{"formula": "D022 VNi3", "sg": "I4/mmm", "xc": "revPBE", "formation enthalpy [eV atom⁻¹]": -0.24}
{"formula": "C15 HfZn2", "sg": "Fd-3m", "xc": "RPBE", "formation enthalpy [eV atom⁻¹]": -0.20}
{"formula": "lanthanum gold germanide LaAu2Ge2", "sg": "I4/mmm", "xc": "optB88-vdW", "formation enthalpy [eV atom⁻¹]": -0.60}
{"formula": "o-LuFeO3", "xc": "PBE", "formation enthalpy [eV atom⁻¹]": -2.37}